Crystal; Symmetry; Case; Functional; Remark; Isotropic ²⁹Si hyperfine parameter A_iso [MHz]; Anisotropic HF interaction constant b for ²⁹Si (defined by A∥ = a + 2b) [MHz]
4H-carborundum; -; Al-O pair (Al_Si–O_C), 4H polytype, charge 0, spin 1/2, on the hexagonal site of C and the quasi-cubic site of Si, about C1 symmetry, nucleus: Si with 3 C at 1.85 to 1.86 Å, with the most spin; PBEsol on HSE06 geometries; the isotropic part lacks core polarization; -274; -53.6
β-trisilicon tetranitride; -; Rh in an interstitial position (Rh_i), charge +1, spin 1, about S6 symmetry, nucleus: Si with 4 N at 1.71 to 1.76 Å, 2.81 Å from the atom with the most spin, mean of 6 alike; PBEsol on HSE06 geometries; the isotropic part lacks core polarization; 0.84; -0.52
alpha-quartz silicon(IV) oxide; -; B-Na pair (B_Si–Na_i), charge -1, spin 1/2, about C1 symmetry, nucleus: Si with 4 O at 1.66 to 1.75 Å, with the most spin; HSE; "this charge is never the stable one; the isotropic part lacks core polarization"; -979; -37.5
zinc-blende SiGe; -; Zn-for-Si substitution (Zn_Si), an ordered alloy, charge 0, spin 1, about C3v symmetry, nucleus: Si with 4 Ge at 2.40 Å, 6.04 Å from the atom with the most spin, mean of 6 alike; DD-PBE0 on HSE06 geometries; "probably depends on the cell's size; the isotropic part lacks core polarization"; -0.97; -1.04
Si2N2O; Cmc21; P on Si's site next to P on Si's site, charge +1, spin 1/2, about C1 symmetry, nucleus: Si with 1 O at 1.61 Å and 3 N at 1.71 to 1.75 Å, 3.01 Å from the atom with the most spin; PBEsol on HSE06 geometries; "this charge is never the stable one; the isotropic part lacks core polarization"; -18.4; -1.69
diamond cubic Si; Fd-3m; Au on Si's site next to Se on Si's site, charge +2, spin 1/2, about Cs symmetry, nucleus: Si with 3 Si at 2.32 to 2.35 Å and 1 Au at 2.41 Å, with the most spin; HSE; the isotropic part lacks core polarization; -68.9; -31.0
alpha-aluminum(III) oxide; R-3c, no. 167; Si-Zn pair (Si_Al–Zn_Al), charge -1, spin 1/2, about C1 symmetry, nucleus: Si with 3 O at 1.68 to 1.74 Å, part of the defect and with the most spin; HSE; "this charge is never the stable one; the isotropic part lacks core polarization"; -2510; -46.9
zircon (ZrSiO4); -; N-for-O substitution (N_O), charge +2, spin 1/2, about C1 symmetry, nucleus: Si with 4 O at 1.60 to 1.78 Å, 2.58 Å from the atom with the most spin; PBEsol on HSE06 geometries; "a lower, rearranged state exists; the isotropic part lacks core polarization"; -24.3; -3.58